Calculated properties

crystal  space group  case  theory  result
ZrS$_2$ (zirconium disulfide)  -  freestanding sheet, in-plane ε$_{xx}$ = ε$_{yy}$ = +2%  DFT (r2SCAN)  strain energy per atom 8.715 meV/atom; mean in-plane stress (σ$_{xx}$ + σ$_{yy}$)/2 (negative in compression) 1.806 N/m
ordered Hg$_{0.25}$Zn$_{0.75}$S  No. 6  +2% (010) biaxial strain  Stillinger-Weber (force field)  strain energy per atom 5.296 meV/atom; average in-plane stress (tensile positive) 1.868 GPa
BiMnO3  R3m  -1% biaxial strain in the (11-20) plane  PET-OMat-S (machine-learned potential)  strain energy per atom 1.405 meV/atom; average in-plane stress (tensile positive) -1.688 GPa
ordered Bi$_2$Se$_{0.5}$Te$_{2.5}$  -  freestanding sheet, +2% uniaxial strain along the shortest lattice vector, other dimensions fixed  PET-OMAD-S (machine-learned potential)  strain energy per atom 1.754 meV/atom; uniaxial membrane stress (negative in compression) 0.875 N/m
HfSnSiO$_6$  No. 3  -2% (001) biaxial strain  DFT (PBE)  strain energy per atom 4.633 meV/atom; average in-plane stress (tensile positive) -1.665 GPa
wurtzite magnesium telluride  -  +2% (11$\bar{2}$0) biaxial strain  PET-MAD-S 1.6 (machine-learned potential)  strain energy per atom 4.670 meV/atom; average in-plane stress (tensile positive) 1.091 GPa
Ti$_2$CN  No. 166  +2.4% [1$\bar{1}$00] uniaxial strain, lateral dimensions fixed  GFN1-xTB (tight binding)  strain energy per atom 7.317 meV/atom; longitudinal stress in uniaxial tension (+) or compression (−) 9.284 GPa
ordered LaAl$_{0.5}$In$_{0.5}$Ge$_{0.5}$Si$_{0.5}$  No. 44  uniaxial strain ε = -0.75% along [100]  PET-OMat-S (machine-learned potential)  strain energy per atom 0.278 meV/atom; longitudinal stress in uniaxial tension (+) or compression (−) -0.498 GPa
MoP$_2$ (molybdenum diphosphide)  No. 12  (001) biaxial strain, ε$_∥$ = +3%, ε$_⊥$ = 0  PET-OMAD-S (machine-learned potential)  strain energy per atom 30.06 meV/atom; average in-plane stress (tensile positive) 10.40 GPa
ordered InTe$_{0.5}$Se$_{0.5}$  -  freestanding sheet, in-plane ε$_{xx}$ = ε$_{yy}$ = +1%  MACE-MPA-0 (machine-learned potential)  strain energy per atom 1.137 meV/atom; mean in-plane stress (σ$_{xx}$ + σ$_{yy}$)/2 (negative in compression) 0.298 N/m
V$_2$Ti  No. 227  uniaxial strain ε = +0.75% along [111]  MEAM (force field)  strain energy per atom 0.454 meV/atom; longitudinal stress in uniaxial tension (+) or compression (−) 1.300 GPa
rutile tin dioxide  -  under +1.2% shear between [001] and [100]  DFT (LDA)  strain energy per atom 0.490 meV/atom; σ$_{shear}$ 1.128 GPa
ordered In$_{0.75}$Al$_{0.25}$Sb$_{0.75}$As$_{0.25}$  No. 6  +3.6% [010] uniaxial strain, lateral dimensions fixed  PBE+D3(BJ)  strain energy per atom 9.104 meV/atom; longitudinal stress in uniaxial tension (+) or compression (−) 2.471 GPa
ordered Hf$_{0.5}$Zr$_{0.5}$O$_2$  No. 115  +1.6% (001) biaxial strain  DFT (LDA)  strain energy per atom 10.36 meV/atom; average in-plane stress (tensile positive) 9.393 GPa
AlCs$_3$O$_3$  No. 14  under +4.5% shear between [100] and [010]  DFT (PBEsol)  strain energy per atom 1.517 meV/atom; σ$_{shear}$ 0.464 GPa
rutile WO2  P42/mnm  +2.4% biaxial strain in the (001) plane  DFT (PBE)  strain energy per atom 25.29 meV/atom; average in-plane stress (tensile positive) 14.80 GPa
Zn$_3$Mg$_4$O$_7$  No. 160  -0.5% (0001) biaxial strain  DFT (PBEsol)  strain energy per atom 0.631 meV/atom; average in-plane stress (tensile positive) -1.844 GPa
ordered Mg$_{0.5}$Cd$_{0.5}$ZnSiO$_4$  No. 5  -0.5% (010) biaxial strain  MACE-MPA-0 (machine-learned potential)  strain energy per atom 0.175 meV/atom; average in-plane stress (tensile positive) -0.454 GPa
Sn3Ge4Si5  P3m1  -1% biaxial strain in the (0001) plane  DFT (PBE)  strain energy per atom 2.359 meV/atom; average in-plane stress (tensile positive) -1.494 GPa
half-Heusler MnIrSb  -  +2.4% [001] uniaxial strain, lateral dimensions fixed  MACE-MPA-0 (machine-learned potential)  strain energy per atom 5.781 meV/atom; longitudinal stress in uniaxial tension (+) or compression (−) 3.922 GPa
wurtzite gallium nitride  No. 186  +1.5% (0001) biaxial strain  GFN1-xTB (tight binding)  strain energy per atom 3.800 meV/atom; average in-plane stress (tensile positive) 3.055 GPa
ordered Ta$_{0.5}$Nb$_{0.5}$As$_{0.5}$P$_{0.5}$  No. 44  +0.75% (001) biaxial strain  MACE-MPA-0 (machine-learned potential)  strain energy per atom 2.190 meV/atom; average in-plane stress (tensile positive) 2.785 GPa
zincblende gallium bismuthide  -  uniaxial strain ε = -1.6% along [001]  DFT (PBEsol)  strain energy per atom 0.874 meV/atom; longitudinal stress in uniaxial tension (+) or compression (−) -0.568 GPa
rutile TiO2  P42/mnm  +2.4% uniaxial strain along [001]  PET-OMAD-S (machine-learned potential)  strain energy per atom 6.376 meV/atom; longitudinal stress in uniaxial tension (+) or compression (−) 8.255 GPa
Ga4Te2SeS  P3m1  +1.2% biaxial strain in the (0001) plane  PBE+D3(BJ)  strain energy per atom 2.094 meV/atom; average in-plane stress (tensile positive) 1.042 GPa
wurtzite SiGe  P63mc  +1.2% uniaxial strain along [11-20]  GFN1-xTB (tight binding)  strain energy per atom 1.095 meV/atom; longitudinal stress in uniaxial tension (+) or compression (−) 1.249 GPa
ZnNi$_2$PdSb$_4$  No. 10  -1.5% (100) biaxial strain  MACE-MPA-0 (machine-learned potential)  strain energy per atom 4.338 meV/atom; average in-plane stress (tensile positive) -2.368 GPa
ordered Hg$_{0.5}$Zn$_{0.5}$Te  No. 156  (0001) biaxial strain, ε$_∥$ = +1.5%, ε$_⊥$ = 0  PET-OMAD-S (machine-learned potential)  strain energy per atom 4.139 meV/atom; average in-plane stress (tensile positive) 1.372 GPa
Ge3Si3N8  Cc  +1.2% biaxial strain in the (001) plane  DFT (PBE)  strain energy per atom 4.054 meV/atom; average in-plane stress (tensile positive) 4.678 GPa
cubic lanthanum aluminate  -  uniaxial strain ε = -3% along [110]  DFT (PBE)  strain energy per atom 11.17 meV/atom; longitudinal stress in uniaxial tension (+) or compression (−) -10.76 GPa
ordered Cd$_{0.5}$Hg$_{0.5}$Se  No. 156  uniaxial strain ε = -1.5% along [1$\bar{1}$00]  DFT (PBE)  strain energy per atom 0.830 meV/atom; longitudinal stress in uniaxial tension (+) or compression (−) -0.561 GPa
Al4P2AsSb  Pmm2  +1.5% uniaxial strain along [001]  DFT (PBEsol)  strain energy per atom 1.134 meV/atom; longitudinal stress in uniaxial tension (+) or compression (−) 1.090 GPa